Simulation summary

hexagonal ordered Mg2PdGa0.5Al0.5 (space group P-6m2, no. 187) was studied in AM05 (remark: doubtful: it includes the strain energy of another functional's geometry), where its energy of formation equals -0.44 eV/atom.
LiRhSSe (space group R3m) was studied in r2SCAN, where its energy of formation equals -0.86 eV/atom.
rhombohedral Si5C3 (space group R3m, no. 160) was studied in r2SCAN, where its energy of formation equals 0.21 eV/atom.
Within r2SCAN+SOC, InGa2B2As5 (space group R3m) is found to have an energy of formation of -0.03 eV/atom.
cubic RbSrIrH6 (space group F-43m, no. 216) was studied in mBEEF, where its energy of formation equals -0.55 eV/atom.
Within PBEsol+D3(BJ)+SOC, rhombohedral HfTeF2 (space group R3m, no. 160) is found to have an energy of formation of -2.40 eV/atom.
Within MS-PBEl, rhombohedral ScNaS2 (space group R-3m, no. 166) is found to have an energy of formation of -1.82 eV/atom.
Within RPA@r2SCAN, rock-salt mercury oxide is found to have an energy of formation of -0.27 eV/atom. Experimentally, HgO (yellow, orthorhombic, Pnma) has a formation enthalpy of -90.83 kJ/mol (298 K).
Within PET-OMat-S (machine-learned potential), tetragonal Sc2AsN (space group P4/mmm, no. 123) is found to have an energy of formation of -1.13 eV/atom.
Within r2SCAN+rVV10, monoclinic HfSSe (space group P21/m, no. 11) is found to have an energy of formation of -1.71 eV/atom.
Within r2SCAN, orthorhombic In5N2P2As (space group Imm2, no. 44) is found to have an energy of formation of -0.14 eV/atom.
cubic Ba3GeO5 (space group P-43m, no. 215) was studied in PBEsol+D3, where its energy of formation equals -2.65 eV/atom.
monoclinic Cu2CdSnSSe3 (space group Cm, no. 8) was studied in PET-OMAD-S (machine-learned potential), where its energy of formation equals -0.36 eV/atom.
Within r2SCAN+SOC, monoclinic ordered La2Pt2Mg0.5Cd0.5 (space group C2/m, no. 12) is found to have an energy of formation of -0.98 eV/atom.
Within r2SCAN+D3(BJ)-ATM, β-gallium sesquiselenide (space group Cc, no. 9) is found to have an energy of formation of -0.70 eV/atom. Experimentally, Ga2Se3 (phase not stated) has a formation enthalpy of -406 kJ/mol (298 K, emf cell).
Within PBEsol, Ti2MoC2Si (space group P3m1) is found to have an energy of formation of -0.66 eV/atom.
Within HSE06, tetragonal SrCaSi (space group P42/mmc, no. 131) (remark: doubtful: it includes the strain energy of another functional's geometry) is found to have an energy of formation of -0.41 eV/atom.
rhombohedral SnGeSc2S5 (space group R3m, no. 160) was studied in r2SCAN+rVV10, where its energy of formation equals -1.38 eV/atom.
rhombohedral ordered In0.8Ga0.2Sb (space group R3m, no. 160) was studied in HSE06 (remark: doubtful: it includes the strain energy of another functional's geometry), where its energy of formation equals -0.22 eV/atom.
Within LDA, monoclinic Na2MgZnSTe2 (space group Cm, no. 8) (remark: doubtful: it includes the strain energy of another functional's geometry) is found to have an energy of formation of -0.86 eV/atom.
monoclinic Sr4Y3Sc5O16 (space group Pm, no. 6) was studied in SevenNet-l3i5 (machine-learned potential), where its energy of formation equals -3.32 eV/atom.
tetragonal ScZrAuZn (space group P4mm, no. 99) was studied in HSE06 (remark: doubtful: it includes the strain energy of another functional's geometry), where its energy of formation equals -0.48 eV/atom.
Within LDA, rhombohedral Ag2CaPbBr6 (space group R3, no. 146) (remark: doubtful: it includes the strain energy of another functional's geometry) is found to have an energy of formation of -1.18 eV/atom.
Zr3Sn (space group Pmmn) was studied in r2SCAN+D3(BJ), where its energy of formation equals -0.42 eV/atom.